Calculated properties

1. monoclinic BaGa$_2$Si$_2$O$_8$ (C2/c): DFT (r2SCAN) strongest infrared line wavenumber 912 cm^-1, I$_{IR}$ of the strongest band 1185 km/mol, sum of infrared (IR) band intensities 8186 km/mol, highest infrared-active longitudinal optical mode frequency 1100 cm^-1